C$_{10}$H$_{14}$N$_{2}$O$_{6}$S$_{2}$ [P2$_{1}$/c, No. 14]; r2SCAN+rVV10 shifted to the HSE06 gap; refractive index in the long-wavelength limit 1.79; optical dielectric constant 3.20; refractive index n (λ = 589 nm) 1.85; optical birefringence (λ → ∞) 0.251; 589 nm birefringence 0.302; Abbe number 17
LaMoN$_{3}$ [C2/c, No. 15]; DFT-r2SCAN; 46 component of the elastic stiffness tensor in Voigt notation 2.2 GPa
Au7Ga3 [P63mc]; DFT-r2SCAN; imaginary part of the interband dielectric function at 3 eV 9.5; imaginary part of the interband dielectric function at 5 eV 5.0
PbAlTeO$_{6}$ [P$\bar{3}$1c, No. 163]; DFT-r2SCAN; partial DOS of Pb 6s states at E$_{F}$ per eV and Pb atom 0.71; partial DOS of Pb 6p states at E$_{F}$ per eV and Pb atom 0.016; partial DOS of Al 3p states at E$_{F}$ per eV and Al atom 0.019; partial DOS of Te 5s states at E$_{F}$ per eV and Te atom 0.009; partial DOS of Te 5p states at E$_{F}$ per eV and Te atom 0.021; partial DOS of O 2p states at E$_{F}$ per eV and O atom 0.21
Ti$_{4}$Sn$_{2}$CN [P$\bar{3}$m1, No. 164]; DFT-r2SCAN; imaginary part of the interband dielectric function at 3 eV 13; imaginary part of the interband dielectric function at 5 eV 10
NiH$_{6}$I$_{2}$ [C2/m, No. 12]; r2SCAN+rVV10; shortest H–H distance 0.75 Å; distance between the nearest nickel and iodine atoms 2.49 Å
Ba$_{2}$GeTe$_{4}$ [Ama2, No. 40]; DFT-HSE06; theoretical band gap E$_{g}$ 1.32 eV
Ti2TaGaC2 [P63/mmc]; DFT-r2SCAN; real permittivity ε′ at 633 nm 2.1; Im(ε) at 633 nm 22